Simulation summary

We ran PBEsol+DMFT on a neutral Co-on-Ti antisite defect (site 1 of 3) in Co6 Ni1 Ti5 (C2/m) (24 atoms per supercell) and found that its largest paramagnetic-state d-shell local moment at long times is 1.181 μ_B and its max. instantaneous d moment is 1.673 μ_B.